Cu2Au intermetallic (I4/mmm, No. 139) by r2SCAN => interband ε2 (0.5 eV) 46, interband ε2 (0.75 eV) 26, interband ε2 (1 eV) 12, interband ε2 (1.25 eV) 4.6, interband ε2 (1.5 eV) 3.8, interband ε2 (2 eV) 7.0
strontium nickel iridium oxide (Sr2NiIrO6) (P1, No. 1) by r²SCAN+U => theoretical band gap 0.8 eV